Computed values

B₂Os₃Y (P6/mmm)
functional: r²SCAN
lattice constant a: 5.524 Å
lattice constant c: 3.024 Å

RhAsS (Pca21), Ni substituting for Rh, 1 in 8
functional: r²SCAN
lattice constant a: 5.799 Å
lattice constant b: 5.810 Å
lattice constant c: 5.791 Å
mean distance from the doped site to its 6 nearest neighbours: 2.403 Å
change in volume per atom: -0.441 %

PtSiY (Pnma), Lu_Y, sublattice concentration 1/8
functional: r²SCAN
lattice constant a: 7.002 Å
lattice constant b: 4.269 Å
lattice constant c: 7.431 Å
mean distance from the doped site to its 16 nearest neighbours: 3.198 Å
change in volume per atom: -0.591 %

TiAu3Zn3 (R-3)
functional: GGA-PBEsol
lattice constant a: 6.655 Å
lattice constant c: 18.01 Å
density: 12.04 g/cm³
mean distance to the nearest neighbour: 2.564 Å
shortest distance between two atoms: 2.545 Å

La₄Ni₃Sb₈ (P-4m2), Bi_Sb (site 3 of 4), doped with 12.5% bismuth
functional: r²SCAN
lattice constant a: 4.441 Å
lattice constant c: 20.02 Å
mean distance from the doped site to its 2 nearest neighbours: 2.560 Å
change in volume per atom: 0.838 %

Mg₂RhSn (P6₃/mmc), Au_Rh, sublattice concentration 1/8
functional: r²SCAN
lattice constant a: 4.551 Å
lattice constant c: 8.636 Å
mean distance from the doped site to its 11 nearest neighbours: 2.935 Å
change in volume per atom: 0.874 %

CoFeNi₅Pt (P4/mmm)
functional: GGA-PBEsol
lattice constant a: 3.551 Å
lattice constant c: 7.086 Å

litharge (plumbous oxide), Mn_Pb, sublattice concentration 1/16
functional: r2SCAN+rVV10
lattice constant a: 3.955 Å
lattice constant c: 5.027 Å
change in volume per atom: -0.846 %

BrI₂NbO (C2)
functional: r2SCAN+D3(BJ)
lattice constant a: 14.47 Å
lattice constant b: 3.907 Å
lattice constant c: 12.21 Å
β of the conventional cell: 119.0 °

Na5InS4 (P21/m)
functional: HSE
lattice constant a: 6.837 Å
lattice constant b: 8.760 Å
lattice constant c: 7.848 Å
density: 2.530 g/cm³
mean distance to the nearest neighbour: 2.626 Å
β of the conventional cell: 91.32 °

A15 AuTa₃ (Pm-3n), Sc_Ta, doped with 4.17% scandium
functional: r²SCAN
lattice constant a: 5.216 Å
mean distance from the doped site to its 14 nearest neighbours: 3.050 Å
change in volume per atom: 0.317 %

stannite-type copper cadmium tin selenide, Ge_Sn, sublattice concentration 1/4
functional: r²SCAN
lattice constant a: 5.836 Å
lattice constant c: 11.37 Å
mean distance from the doped site to its 4 nearest neighbours: 2.426 Å
change in volume per atom: -1.492 %

AsCuOPd (P4/nmm)
functional: r²SCAN
lattice constant a: 3.918 Å
lattice constant c: 8.602 Å

InNi₆Sb (P4/mmm)
functional: r²SCAN
lattice constant a: 3.689 Å
lattice constant c: 7.377 Å

S₄Se₂TaW₂ (Cm)
functional: r2SCAN+D3(BJ)
lattice constant a: 12.58 Å
lattice constant b: 3.270 Å
lattice constant c: 9.794 Å

Mo₂S₂SeTe, two-dimensional (2D) nanosheet
functional: r²SCAN
lattice constant a: 3.309 Å
lattice constant b: 5.705 Å
height between the outermost atoms: 3.516 Å

thortveitite-type indium pyrosilicate, Hf_In, sublattice concentration 1/6
functional: r²SCAN
lattice constant a: 6.723 Å
lattice constant b: 8.672 Å
lattice constant c: 4.702 Å
mean distance from the doped site to its 6 nearest neighbours: 2.091 Å
change in volume per atom: 1.342 %

Au₇In₂Sb₂Zn (Fmmm), Cu_Au (6-fold site), sublattice concentration 1/14
functional: r²SCAN
lattice constant a: 5.619 Å
lattice constant b: 5.618 Å
lattice constant c: 32.93 Å
mean distance from the doped site to its 6 nearest neighbours: 2.729 Å
change in volume per atom: -1.319 %

orthorhombic perovskite barium metatitanate, Zr_Ti, doped with 8.33% zirconium
functional: HSE
lattice constant a: 3.966 Å
lattice constant b: 5.723 Å
lattice constant c: 5.757 Å
mean distance from the doped site to its 6 nearest neighbours: 2.094 Å
change in volume per atom: 0.964 %

Ir₃RuSi₂ (Pmc2₁), Ni_Si (10-fold site), doped with 6.25% nickel
functional: r²SCAN
lattice constant a: 3.990 Å
lattice constant b: 7.568 Å
lattice constant c: 5.285 Å
mean distance from the doped site to its 10 nearest neighbours: 2.604 Å
change in volume per atom: -0.186 %

Co₈FeNi (Pm), Zn_Fe, sublattice concentration 1/4
functional: GGA-PBEsol
lattice constant a: 2.459 Å
lattice constant b: 3.987 Å
lattice constant c: 10.76 Å
mean distance from the doped site to its 12 nearest neighbours: 2.483 Å
change in volume per atom: 0.414 %

tetragonal zircon bismuth vanadium tetraoxide, W_V, doped with 25% tungsten
functional: r²SCAN
lattice constant a: 7.319 Å
lattice constant c: 6.609 Å
mean distance from the doped site to its 4 nearest neighbours: 1.776 Å
change in volume per atom: 3.042 %

gamma-dimagnesium silicate, Zn_Mg, sublattice concentration 1/16
functional: r²SCAN
lattice constant a: 8.067 Å
mean distance from the doped site to its 6 nearest neighbours: 2.090 Å
change in volume per atom: 0.199 %

D03-ordered triiron aluminide, Ca_Fe (next to 4 Al and 4 Fe), sublattice concentration 1/24
functional: GGA-PBEsol
lattice constant a: 5.735 Å
mean distance from the doped site to its 8 nearest neighbours: 2.632 Å
change in volume per atom: 3.962 %

KMnO₅Y₂ (Immm)
functional: r²SCAN
lattice constant a: 3.728 Å
lattice constant b: 5.822 Å
lattice constant c: 11.15 Å
density: 4.826 g/cm³
mean distance to the nearest neighbour: 2.173 Å
mean distance from Y to its 7 nearest neighbours: 2.340 Å

Mg₆O₈Ti (Fm-3m), Ga_Mg, sublattice concentration 1/24
functional: r²SCAN
lattice constant a: 8.423 Å
mean distance from the doped site to its 6 nearest neighbours: 2.037 Å
change in volume per atom: -0.149 %

B₃Ru₂ (P6₃/mmc), Pd_Ru, doped with 3.57% palladium
functional: r²SCAN
lattice constant a: 2.916 Å
lattice constant c: 12.75 Å
mean distance from the doped site to its 7 nearest neighbours: 2.233 Å
change in volume per atom: 0.389 %

AgBa₂Sr (R3m)
functional: r²SCAN
lattice constant a: 4.622 Å
lattice constant c: 34.33 Å
density: 3.688 g/cm³
mean distance to the nearest neighbour: 3.578 Å
shortest distance between two atoms: 3.211 Å

Cd4ZnS5 (I-4), Br substituting for S (next to 4 Cd), 1 in 15
functional: r²SCAN
lattice constant a: 9.212 Å
lattice constant c: 5.843 Å
mean distance from the doped site to its 4 nearest neighbours: 2.855 Å
change in volume per atom: 2.715 %

AsCuGeS (R3m), P_As, doped with 6.25% phosphorus
functional: r²SCAN
lattice constant a: 3.837 Å
lattice constant c: 18.79 Å
mean distance from the doped site to its 4 nearest neighbours: 2.351 Å
change in volume per atom: -0.414 %

C₅Hf₆ (R-3m), Ti_Hf (site 2 of 3), sublattice concentration 1/18
functional: GGA-PBEsol
lattice constant a: 3.596 Å
lattice constant c: 41.27 Å
mean distance from the doped site to its 4 nearest neighbours: 2.124 Å
change in volume per atom: -1.110 %

LaMoO₄ (I4₁/amd)
functional: r²SCAN
lattice constant a: 7.540 Å
lattice constant c: 6.850 Å
density: 5.097 g/cm³
mean distance to the nearest neighbour: 1.936 Å
mean distance from La to its 8 nearest neighbours: 2.520 Å